Calculated properties

Formula, Space group, Case, Theory, Remark, Result
ordered Hf0.5Zr0.5O2, Pc, "gallium-yttrium pair (Ga_Hf–Y_Zr), polar orthorhombic phase, Hf and Zr in alternate (001) planes, charge -1, spin 1/2, about C1 symmetry, nucleus: Y with 8 O at 2.13 to 3.05 Å, part of the defect, 2.42 Å from the atom with the most spin", DD-PBE0 on HSE06 geometries, this charge is never the stable one, net spin within the atom's Voronoi cell -0.003 electrons
ZrSiO4, I41/amd, Zn on Si's site, HSE06, this charge state isn't settled, "shortest Zn–O separation, defect charge 0 1.81 Å; Δr(Zn) from the lattice site, q = 0 0.08 Å; shortest Zn–O separation, defect charge -1 1.82 Å; Δr(Zn) from the lattice site, q = -1 0.20 Å; shortest Zn–O separation, defect charge -2 1.86 Å; Δr(Zn) from the lattice site, q = -2 0.00 Å"
Si on Ga's site with added H near the interface of pseudomorphic Al0.25Ga0.75N on GaN(0001), -, "3.6 Å into the GaN from interface 1, the Ga face, (0001), of GaN against Al0.25Ga0.75N", r2SCAN, one site in one model; the passivant doesn't stay bonded at the defect; the same calculation in HSE06 missed its lab check, defect transition level (+2/0) above EV of GaN 1.78 eV
transition state of the gas-phase ligand exchange TaBr5 + Al(N(CH3)2)3 → Ta(N(CH3)2)Br4 + Al(N(CH3)2)2Br, -, "singlet path, step 2 of 2", ωB97X-D3(BJ), -, imaginary frequency ν‡ (absolute value) 49 cm^-1; Hirshfeld fragment charge (first reactant) -0.03 e
zinc-blende SiGe, F-43m, "Tc on Si's site, an ordered alloy, charge 0, spin 1/2, about D2d symmetry, nucleus: Si with 4 Ge at 2.40 to 2.41 Å, 3.93 Å from the atom with the most spin, mean of 8 alike", DD-PBE0 on HSE06 geometries, -, net spin within the atom's Voronoi cell 0.002 electrons
intermediate of the proton-transfer (protolysis) reaction GeCl(NH2)3 + NH3 → Ge(NH2)4 + HCl in the gas phase, -, "singlet, whose only reacting bonds are the old H-N and the new Ge-N", ωB97M-V//ωB97X-D3(BJ), not checked against measurements, enthalpy relative to the separated reactants at 298 K 16.2 kJ/mol
reaction Sc(cyclo[CCHCHCHCH])(Cp)* → Sc(Cp)* + cyclo[CCHCHCHCH]* on Sc/Si-terminated ScSi(010) (axes c < a < b), -, -, r2SCAN+rVV10//rev-vdW-DF2, this method puts whole depositions too far uphill, ΔE of reaction with adsorbates at infinite separation 1.58 eV
ZnO (space group P6_3mc) doped with 8.8×10²⁰ cm⁻³ of Ge replacing 2.08% of the Zn atoms, -, "periodic array of neutral dopants, at the undoped r2SCAN lattice, site symmetry 3m, no spin-orbit coupling", r2SCAN, not checked against measurements, "host-core-aligned shift of the valence band maximum (VBM) with doping -0.021 eV; unfolded spectral weight of the valence band maximum 89 %; fraction of the valence band edge state on germanium 0.0 %; CBM shift upon doping, with host-core alignment -0.152 eV; spectral weight retained by the conduction band edge 96 %; Ge character of the CBM 2.6 %"
product complex of the gas-phase silylation Ta((CH3)3CN)(N(CH3)2)3 + SiH2Cl2 → Ta((CH3)3CN)(N(CH3)2)2(SiHCl2) + HN(CH3)2, -, singlet, PBE0-D3(BJ)//ωB97X-D3(BJ), not checked against measurements, enthalpy relative to the separated reactants at 298 K -38.5 kJ/mol
clean m-WO3(001), -, "etch step *W + *OH + HF(g) → *W-F + H2O(g) (HF turning OH into H2O; once the site has reacted with 1 HF), 1.08 nm² cell", r2SCAN+rVV10, not checked against measurements; the barrier may be largely the molecule's release from another site, reaction barrier with respect to the adsorbed reactant 0.04 eV; TS energy relative to separated reactants -0.88 eV; backward barrier from the adsorbed product state 0.11 eV
Pt, Fm-3m, "interstitial I, another low site, I next to 6 Pt, 1.97 Å from the nearest ideal Pt site", r2SCAN, "run without spin, though r2SCAN would give the crystal moments", Bader charge on I 1.00 e; I Bader volume 13.9 Å3
the reaction 1/2 [Cu(iPr-amd)]2(g) + 3 Al(C2H5)3(g) → CuAl2(s) + Al(iPr-amd)(C2H5)2(g) + 7/2 C2H4(g) + 7/2 C2H6(g), -, "iPr-amd: N,N'-diisopropylacetamidinate", RPBE//rev-vdW-DF2, "this method missed its lab check, putting depositions too far uphill", ΔE_elec of reaction -2.50 eV; ΔG at 200 °C with each gas at 1 bar -5.24 eV; ΔG at 300 °C with each gas at 1 bar -5.78 eV; ΔG at 400 °C with each gas at 1 bar -6.31 eV
"initially bare rutile GeO2(110), after adsorbing 2.8 HCl per nm²", -, 1.07 nm² cell, r2SCAN+rVV10, sensitive to the slab's thickness, mean Bader charge of added Cl bonded to 1 Ge -0.58 e; average Cl–Ge distance for added Cl with 1 bonded Ge neighbours 2.243 Å
gaseous Te(NEtMe)2, -, name: bis(ethylmethylamido)tellurium, binary-encounter-Bethe (BEB) theory on Hartree-Fock orbitals with an ωB97M-V threshold, this method missed its lab check, maximum of the total ionization cross section σ_ion(E) for electron collisions 25.4 Å²
beta-silicon nitride, P6_3/m, "germanium-hydrogen pair (Ge_Si–H_i), net spin 1 μB at charge -2 and 0 μB at charge -3, in a metastable form at charge -2", DD-r2SCAN, it has rearranged away from the named sites; one charge is never the lowest (negative U); the pair isn't bound at some charges, mass-weighted structural difference ΔQ = (Σ mi ΔR_i²)^½ between charge states -2 and -3 3.55 amu^½ Å; largest single-atom relaxation between charge states -2 and -3 0.53 Å
[Ge(C6H4O2)(OH)4]²⁻(aq) + C6H6O2(aq) ⇌ [Ge(C6H4O2)2(OH)2]²⁻(aq) + 2 H2O, -, "ligand, in any protonation state: catecholate", ωB97M-V/SMD//B3LYP-D4 with no outer waters, "not checked against measurements, and ωB97M-V/SMD's mean absolute error on binding constants is 9.3 log units", logarithmic equilibrium constant log K at 25 °C 10.7; ΔG° of reaction at 25 °C -61.3 kJ/mol
bixbyite indium sesquioxide, Ia-3, "gallium-oxygen pair (Ga_In–O_i), in its lowest form at each charge", r2SCAN, not checked against measurements, "(0/+1) donor level above the valence band 0.41 eV; d(ET − EV)/dp, +1/0 level -10 meV/GPa; pressure coefficient of EC − ε(+1/0) 44 meV/GPa"
"amorphous mixed oxide of indium, gallium and zinc in the atomic proportions 1:1:4", -, "O atom (bonded to 1 Ga and 3 Zn at 1.86 to 2.10 Å), defect-free, quenched sample 5", r2SCAN, such values missed their lab check; a learned potential made the glass, ¹⁷O QCC (C_Q) 4.21 MHz; EFG asymmetry parameter η 0.40
"AlN(10-10), with one NH2 on each top Al and one H on each top N", -, "reaction N-AlEt2* + NH2 → N-AlEt(CH2CH2)* + NH3 (hydrogen abstraction by a radical; following N-H* + AlEt3 → N-AlEt2* + C2H6; the grafted Al is bonded to one N and one NH2 of the surface), 0.93 nm² cell", transition-state theory on r2SCAN+rVV10, not checked against measurements, log10 of the rate constant (s⁻¹) for reaction from the adsorbed state at 300 °C 11.2; log10 of the rate constant (s⁻¹) for reaction from the adsorbed state at 400 °C 11.5
Ti5Si3, P63/mcm, "Ca on Ti's site, the lowest of the inequivalent sites", RPBE on r2SCAN geometries, not checked against measurements, solution energy of Ca relative to bulk Ca and bulk Ti 1.98 eV
diamond cubic silicon, Fd-3m, "sulfur-tellurium pair (S_Si–Te_Si), net spin 1 μB at charge +1 and 0 μB at charge 0", r2SCAN, depends on the cell's size; such values missed their lab check, 0 K emission peak width (FWHM) for capture of a CBM electron by the +1 charge state 0.03 eV; emission bandwidth at 0 K for hole capture by a center of charge 0 0.03 eV
Re (rhenium), P6_3/mmc, "interstitial nitrogen diffusion, at the highest saddle for diffusion in three dimensions, N next to 4 Re", r2SCAN, -, energy ħω of the lower of the two N modes transverse to the diffusion path (frozen lattice) 63 meV; energy ħω of the higher of the two N modes transverse to the diffusion path (frozen lattice) 113 meV
the aqueous cleavage of the Ge-O bond of Ge(SiH3)3-OH (a cluster model of SiGe) by HCl, -, "3 further explicit waters, etchant at 1 mol/L, its parts already together, associative path", B3LYP-D4/C-PCM, this method missed its lab check, G(top) − G(bottom) at 25 °C for the two points that set the ωB97M-V barrier 26.0 kJ/mol
tetragonal strontium titanium oxide, -, "substitutional chromium on the titanium site (Cr_Ti), charge +1, spin 1/2, about C1 symmetry, nucleus: O with 1 Ti at 1.83 Å, 1 Cr at 2.11 Å and 3 Sr at 2.67 to 2.78 Å, 2.11 Å from the atom with the most spin", PBEsol on HSE06 geometries, some of the distortion may be the host's own, isotropic ¹⁷O HFCC -0.78 MHz; ¹⁷O anisotropic hfi parameter (A∥ − a)/2 -1.63 MHz; CQ(¹⁷O) -1.42 MHz; net spin within the atom's Voronoi cell 0.010 electrons
"partially F-exchanged GaN(10-10) (4.1 OH per nm² replaced by F), originally with one OH on each top Ga and one H on each top N", -, 0.99 nm² cell, r2SCAN+rVV10, -, mean Bader charge of added F bonded to 1 Ga -0.75 e; average F–Ga distance for added F with 1 bonded Ga neighbours 1.775 Å
gas-phase dissociation BCl(NMe2)2 → BCl(NMe2) + NMe2, -, -, CCSD(T)//ωB97X-D3(BJ), not checked against measurements, D_0 4.79 eV
amorphous oxide of Ga and Zn in the atomic ratio 1:1, -, "Zn atom (bonded to 5 O; 3.00 Å from the defect) at interstitial H (charge -1; as H on metal; nearest metals Ga at 1.6 Å, Zn at 2.2 Å, Ga at 2.5 Å, Zn at 2.9 Å and Zn at 3.0 Å)", r2SCAN, such values missed their lab check; a learned potential made the glass; usually not the lowest form at this charge, ⁶⁷Zn quadrupolar coupling constant C_Q -16.5 MHz; EFG asymmetry parameter η 0.71
monoclinic zirconium oxide, P2_1/c, "substitutional silver on the zirconium site (Ag_Zr), charge 0, spin 1/2, about C1 symmetry, nucleus: Zr with 7 O at 2.06 to 2.25 Å, 4.76 Å from the atom with the most spin", DD-PBE0 on HSE06 geometries, "a lower, rearranged state exists", e²qQ/h (⁹¹Zr) -32.4 MHz; net spin within the atom's Voronoi cell 0.001 electrons
β-gallia, C2/m, "iron-zinc pair (Fe_Ga–Zn_Ga), charge +2, spin 3, on the Ga site with 4 O at a mean 1.84 Å and the Ga site with 6 O at a mean 2.00 Å, about C1 symmetry, nucleus: O with 3 Ga at 1.87 to 2.04 Å, 5.77 Å from the atom with the most spin", r2SCAN on HSE06 geometries, the ground state is unsure; in a test radical the isotropic part was over 25% off the all-electron value, isotropic ¹⁷O HFCC -12.1 MHz; ¹⁷O anisotropic hfi parameter (A∥ − a)/2 -8.42 MHz
Pd at an Zr site in a-Zr41Si11N48, -, mean over sites, r2SCAN, not checked against measurements; a learned potential made the glass; some hops differ from the host atom's; other atoms move most in some hops; some hops don't start from their lowest state; sites were chosen for an easy hop of the host's atom, "Q − Q_self for the vacancy hop, with Zr as the self-diffusing atom (barrier difference less binding) -1.37 eV"
amorphous Ga-Zn oxide (Ga:Zn = 1:5), -, "Zn atom (neighbours O at 1.86, 1.98, 2.05 and 2.12 Å; nearest metal Ga at 2.50 Å; 2.67 Å from the defect) at an O vacancy (charge +2; the missing O was bonded to 1 Ga and 2 Zn; nearest metals Zn at 2.0 Å, Zn at 2.7 Å, Ga at 2.7 Å, Zn at 2.8 Å and Zn at 3.0 Å)", LAK ΔSCF on r2SCAN geometries, "not checked against measurements; a learned potential made the glass; includes a lasting rearrangement of the glass; without the cell's charged background, about 0.2 eV higher per unit of positive charge", "EB(Zn 2p) − ⟨EB(Zn 2p, defect-free film)⟩ 0.54 eV"
Nb segregated at the Σ5 (310)[001] symmetric tilt grain boundary in fcc Rh, -, one solute atom per 0.91 nm², RPBE, only its sign in r2SCAN was checked against measurements, "Rice-Wang ΔW_sep per solute, most favorable free-surface site on either side of the fracture (< 0 embrittling) -0.14 eV"